Calculated properties

Cu3MnS4 [I-42m, no. 121], (112) facet, 0.5 S (out of 4 S) termination above Cu3Mn and, on the other side, 3.5 S (out of 4 S) termination above Cu3Mn / DFT (r2SCAN) / avg. surface energy γs: 0.57 J m-2 / isotropic part of the mean tensile surface stress: -0.4 N/m
triclinic O3W [P-1, no. 2], (010) facet, 2 O termination above W2O4, from the bulk band edges / hybrid DFT (HSE06) / electron affinity: 5.88 eV [expt.: O3W (P21/c): electron affinity 6.4 eV]
O4Se3Sr4 [Pm, no. 6], Va_{O} defect, site 1a at 0.88 0 0.59, in the growth that favours it most / r²SCAN with HSE06 band edges (remark: further charges may be stable) / formation energy ΔEf with the Fermi level at the center of the bandgap: 0.71 eV
monoclinic HfO2 [P21/c], vacancy of Hf next to interstitial H / DFT (r2SCAN) (remark: the host may rearrange around v_Hf–H_i(+1); the host may rearrange around v_Hf–H_i(0)) / (+/0) level relative to the valence band maximum: 0.25 eV
BaO3Pd2 [I41/amd, no. 141], (101) facet, half a plane of Pd termination above BaO, from the bulk band edges / hybrid DFT (HSE06) / electron affinity: 0.85 eV
α-quartz SiO2 [P3221], interstitial F next to interstitial F / hybrid DFT (HSE06) (remark: the host may rearrange around F_i–F_i(0); F_i can rearrange into a lower defect) / complex binding energy (neutral pair from neutral constituents, > 0 is attractive): 2.23 eV
Bi2Te3 [C2/m, no. 12], O_{Te} defect, site 4i at 0.36 0 0.5 / r²SCAN+rVV10 with HSE06 band edges / (2+/0) level relative to the valence band maximum: 0.09 eV / (2+/0) level's depth below the conduction band minimum: 0.45 eV
CHf3N2 [Immm, no. 71], (010) facet, CHf3N2 termination above CHf3N2 / DFT (r2SCAN) / specific surface energy: 1.79 J m-2
OsTe2 [Pnnm, no. 58], O_{Te} defect / r²SCAN with HSE06 band edges (remark: further charges may be stable) / no. of unpaired electrons for defect charge 0: 0.00 / no. of unpaired electrons for defect charge -1: 1
h-BN, W_{B} defect / DD-RSH-CAM / (0/-) level relative to the valence band maximum: 4.55 eV / (0/-) level's depth below the conduction band minimum: 2.19 eV / (-/2-) level relative to the valence band maximum: 6.15 eV / (-/2-) level's depth below the conduction band minimum: 0.59 eV
zinc blende GaSb [F-43m, no. 216], Cu_{i} defect, in the growth that favours it most / r²SCAN+rVV10 with HSE06 band edges / formation energy ΔEf with the Fermi level at the center of the bandgap: 1.54 eV
GdPd2Si [Pnma, no. 62], (010) facet, Pd termination above GdSi / DFT (r2SCAN) / Δz of surface Pd (positive away from the slab center): -0.15 angstrom
B2C2Ce [P4/mbm, no. 127], neutral Va_{C} defect, C-rich / DFT (r2SCAN) / formation energy: 2.92 eV
monoclinic O2Zr [P21/c, no. 14], nearest-neighbor Ca_{Zr}–Ga_{Zr} pair / hybrid DFT (HSE06) (remark: shallow levels aren't counted) / lowest stable charge state q_min: -3 e
Th2Zn17-type Co17Y2, (10-11) facet, YCo2 termination above 2 Co / DFT (r2SCAN) / electron work function: 3.77 eV
wolframite-type NiMoO4 [P2/c] / r²SCAN+U / ΔE_hull: 0.0 meV per atom / mass density: 5.69 g/cm3